Calculated properties

NiCuAg [Cmcm] by MACE-MPA-0 (machine-learned potential) → Hill-averaged shear modulus G_H 43.51 GPa, Young's modulus (Voigt–Reuss–Hill average) 116.4 GPa, maximum phonon frequency at Γ (simulation cell) 210.9 cm⁻¹, formation energy referenced to the I4/mmm phases of NiCu2 and NiAg2 55.49 meV/atom, Poisson's ratio ν_H in the Hill approximation 0.337, polycrystalline longitudinal elastic wave velocity v_l 4.360 km/s
chalcopyrite ZnGeAs2 by DFT (PBEsol) → Hill-averaged shear modulus G_H 40.15 GPa, Young's modulus (Voigt–Reuss–Hill average) 100.7 GPa, elastic stiffness c11 104.7 GPa, elastic stiffness c12 49.70 GPa, elastic stiffness c13 50.08 GPa, elastic stiffness c33 104.3 GPa